- CH$_{3}$Cl on the Si-terminated C49-TiSi$_{2}$(021) surface (a < c < b): rev-vdW-DF2 change in zero-point vibrational energy (ZPVE) upon adsorption 0.02 eV, net Bader charge of the adsorbate 0.00 e, ΔΦ upon adsorption (1 adsorbate per 1.36 nm²) -0.24 eV, highest adsorbate normal-mode frequency (harmonic approximation) 3081 1/cm
- dried amorphous SiO2, with strained, exposed Si and 1.4 free OH per nm², reaction GeH4 → GeH3* + H* (opening one of the surface's Si-O bonds), 1.45 nm² cell, gas at 10 Pa: transition-state theory on rev-vdW-DF2//r2SCAN+rVV10 (remark: this method missed its lab check on sticking probabilities; one patch of a glass that a learned potential made; the slab has a lower form) Arrhenius E$_{a}$ of the reaction from the adsorbed state at 250 °C 0.56 eV, log k (base 10, k in s⁻¹) for the surface reaction from the adsorbed state at 250 °C 5.6, log k$_{b}$ (base 10, backward reaction, s⁻¹) at 250 °C 2.0, log10 of the forward turnover frequency in s⁻¹ at 250 °C, neglecting the reverse reaction -2.4
- otherwise H-covered Si(001) with a (2×1) reconstruction, reaction Si3H8(g) → SiH(SiH3)2* + H* (dissociative adsorption) at the two atoms of one dimer (bare Si and bare Si), 2.36 nm² surface cell: transition-state theory on RPBE//r2SCAN+rVV10 (remark: r2SCAN+rVV10 missed its lab check on barriers) log10 r (r in s⁻¹ per free site), from the gas phase at 1 Torr and 400 °C -2.4, log10 r (r in s⁻¹ per free site), from the gas phase at 1 Torr and 600 °C -1.6, log10 r (r in s⁻¹ per free site), from the gas phase at 1 Torr and 800 °C -1.1, log10 r (r in s⁻¹ per free site), from the gas phase at 1 Torr and 1000 °C -0.7
- oxygen interstitial (O_i) in amorphous In-Ga oxide with In:Ga = 2:1, local structure when q = 0: peroxide unit, O–Ga/O–In = 1.90/2.28 Å for one O and 1.89/2.48 Å for the other: HISS (remark: a learned potential made the glass; not checked against measurements, and a related check on crystals missed; a single hole may be bound too weakly; one site in one model; a lower form of another sort isn't counted) charge-state transition level (0/−1) under the CBM 0.40 eV, charge-state transition level (−1/−2) under the CBM 1.67 eV, charge-state transition level (0/−1) referenced to the VBM 2.92 eV, charge-state transition level (−1/−2) referenced to the VBM 1.65 eV
- gas-phase reaction Ta(OtBu)5 + NH3 → Ta(NH2)(OtBu)4 + tBuOH: transition-state theory on r2SCAN-D4//PBE0-D3(BJ) (remark: not checked against measurements; the saddle lies below the separated products; the barrier from the reactants' complex may be much higher) log10 of the effective first-order rate constant in s⁻¹ for 100 Pa of coreactant at 200 °C -0.1, log10 of the effective first-order rate constant in s⁻¹ for 100 Pa of coreactant at 300 °C 0.2, log10 of the effective first-order rate constant in s⁻¹ for 100 Pa of coreactant at 400 °C 0.4
- Al3Nb (I4/mmm), Ti on Al's site, the 2b Al site, D022 structure: LAK + defect scattering theory (remark: not checked against measurements; only the initial slope, as a whole at.% may add far less) average residual resistivity per at.% over crystal directions, dilute limit 50.8 μΩ cm per at.%
- bare Mo(110), MoOF4 adsorbed on a full inhibitor layer of (dimethylamino)trimethylsilane (bound by SiMe3(NMe2) → SiC5H14N* + ½ H2; 2.0 per nm²), less one molecule per cell,, 1.54 nm² cell: transition-state theory on rev-vdW-DF2//r2SCAN+rVV10 (remark: not checked against measurements; its electronic state is in doubt; with estimated vibrations) Arrhenius E$_{a}$ for molecular desorption at 400 °C 3.70 eV, log10(k$_{des}$/s⁻¹) for molecular desorption at 250 °C -18.5, log10(k$_{des}$/s⁻¹) for molecular desorption at 400 °C -10.5, log10(k$_{des}$/s⁻¹) for molecular desorption at 550 °C -5.5
- SiH3(NMe2) adsorbed on bare β-Mo2N(001), coverage 0.69 per nm², reacted: split into SiC2H7N (on Mo) and 2 × H (on Mo), 2 Si-H bonds opened: rev-vdW-DF2 (remark: the same calculation in r2SCAN+rVV10 missed its lab check; the surface is metastable, as it has a lower form; other products may be lower) energy of reactive adsorption from the gas phase, negative for exothermic adsorption -3.25 eV
- β-Ga2O3 (C2/m) with Ta on 4.17% of the Ga sites (1.6×10²¹ cm⁻³), periodic array of neutral dopants, site beside 6 O, at the undoped r2SCAN lattice, no spin-orbit coupling: r2SCAN (remark: not checked against measurements) mean energy of the minority-spin Ta d level in the conduction band (above the valence band edge) 5.24 eV, bottom of the minority-spin Ta d level in the conduction band (above the valence band edge) 4.95 eV, top of the minority-spin Ta d level in the conduction band (above the valence band edge) 5.57 eV, occupied fraction of the Ta d-derived minority-spin level inside the conduction band 0.0 %, share on Ta of the minority-spin Ta d level in the conduction band 65 %
- indium gallium zinc oxide (P2/m), Ga and Zn ordered in rows, atom: O with 1 Zn at 1.98 Å and 3 In at 2.15 to 2.17 Å: r2SCAN ΔSCF (remark: such values missed their lab check) O 1s BE shift referenced to the mean over O sites in the pristine host -0.24 eV
- amorphous Si$_{3}$N$_{4}$ with 4.3×10¹⁴ cm⁻² NH$_{2}$ and 4.3×10¹⁴ cm⁻² NH, reaction APTES → SiC9H23NO3* (in which the surface's N-Si bond parts; APTES = (3-aminopropyl)triethoxysilane), surface cell area 1.16 nm², p = 10 Pa: transition-state theory on rev-vdW-DF2//r2SCAN+rVV10 (remark: this method missed its lab check on sticking probabilities; crowded by its periodic images; its edge-sharing tetrahedra may be unusually reactive; one patch of a glass that a learned potential made; the slab has a lower form; with estimated vibrations) Arrhenius E$_{a}$ of the reaction from the adsorbed state at 250 °C 1.48 eV, log k (base 10, k in s⁻¹) for the surface reaction from the adsorbed state at 250 °C 0.2, log10 of the forward turnover frequency in s⁻¹ at 250 °C, neglecting the reverse reaction -5.4
- gaseous SiH2F2, name: difluorosilane: r2SCAN-D4//ωB97X-D3(BJ) adiabatic ionization energy 11.79 eV
- hydrolysis of the Si–F bond in Si(SiH$_{3}$)$_{3}$–F (a cluster model of halogen-etched silicon) in aqueous solution, microsolvated by 6 additional waters, in pure water, associative channel: r2SCAN-D4/SMD//B3LYP-D4 (remark: this method missed its lab check) free energy of activation ΔG$_{act}$ (25 °C, max. rise from reactants or any prior minimum) 50.9 kJ/mol, lg(k/s⁻¹) per bond from Eyring theory in pure H2O at 25 °C 3.9
- c-indium sesquioxide, N-Ga pair (NO–GaIn), charge -1, on the In site with 6 O at 2.18 Å, atom: Ga with 1 N at 1.98 Å and 5 O at 2.09 to 2.11 Å, part of the defect: r2SCAN ΔSCF (remark: such values missed their lab check, which had only other elements) Ga 2p binding energy minus that of gallium substituting for indium in charge state 0 -0.68 eV, initial-state component of the Ga 2p XPS chemical shift, referenced to gallium substituting for indium in the 0 charge state -0.55 eV, core-hole screening contribution to the Ga 2p binding-energy shift with respect to substitutional Ga_In with charge 0 -0.13 eV
- two-atom system of uncharged H and B in free space, lowest-energy state found, with respect to the isolated atoms: scalar-relativistic Hartree-Fock (remark: not checked against measurements) pair potential V(r) at r = 0.6 Å 12.07 eV, pair potential V(r) at r = 0.7 Å 5.368 eV, pair potential V(r) at r = 0.8 Å 1.483 eV, pair potential V(r) at r = 0.9 Å -0.730 eV, pair potential V(r) at r = 1 Å -1.924 eV
- amorphous In-Ga-Zn oxide (In:Ga:Zn = 4:2:3), Zn atom (bonded to 4 O; to 5 O without the defect; 3.96 Å from the defect) at interstitial H (charge -1; as a hydroxyl; nearest metals In at 2.3 Å, Zn at 2.5 Å, In at 2.6 Å, Zn at 2.8 Å and In at 2.9 Å): r2SCAN (remark: not checked against measurements; a learned potential made the glass; metals trap two of the electrons, and in HSE06 such forms are almost never as stable as charge +1; includes a lasting rearrangement of the glass; without the cell's charged background, about 0.2 eV higher per unit of positive charge; with the core hole its sign may differ) initial-state Zn 1s core-level binding energy shift relative to the Zn average in the defect-free film 0.04 eV, change in the atom's initial-state Zn 1s binding energy on introducing the defect 0.17 eV